Within HSE06, C_i–Al_Si in 4H-SiC (space group P6_3mc) (4H polytype, charge 0, spin 1/2, on the quasi-cubic site of Si, about Cs symmetry, nucleus: C with 1 C at 1.28 Å, 2 Si at 1.80 to 1.98 Å and 1 Al at 2.17 Å, part of the defect and with the most spin, mean of 2 alike) is found to have a ¹³C hyperfine A-tensor eigenvalue closest to zero of 60.5 MHz, a ¹³C hyperfine tensor eigenvalue with the second-largest absolute value of 61.3 MHz, a largest-magnitude principal value of the ¹³C hyperfine tensor of 147 MHz and a core polarisation term of the ¹³C isotropic HFCC of -29.0 MHz. Within HSE06, the point defect N_i in cubic diamond (C) (charge 0, spin 1/2, about C2v symmetry, nucleus: C with 4 C at 1.42 to 1.58 Å, 1.42 Å from the atom with the most spin, mean of 2 alike) is found to have a ¹³C hyperfine A-tensor eigenvalue closest to zero of -23.7 MHz, a ¹³C hyperfine tensor eigenvalue with the second-largest absolute value of -25.8 MHz, a largest-magnitude principal value of the ¹³C hyperfine tensor of -29.0 MHz and a core polarisation term of the ¹³C isotropic HFCC of 3.53 MHz.